Simulation summary

| crystal | system | functional | remark | E(+2/0) − E_V, with E_V of amorphous InGa3Zn2O8 [eV] |
|---|---|---|---|---|
| O-vacancy defect near the interface of an amorphous Al2O3 film on amorphous InGa3Zn2O8 | 1.1 Å from interface 1 in a-InGa3Zn2O8, coordinated by 2 Ga and 1 In | r2SCAN | one site in one model; one charge is only metastable; the glass itself may hold the carrier; a lower structure may be missing; the same calculation in HSE06 missed its lab check | 2.52 |
| an O vacancy with added 2 H near the interface of amorphous HfO2 on amorphous InGa3Zn2O8 | 0.2 Å into the amorphous HfO2 from interface 1 | r2SCAN | one site in one model; one charge is only metastable; the same calculation in HSE06 missed its lab check | 2.89 |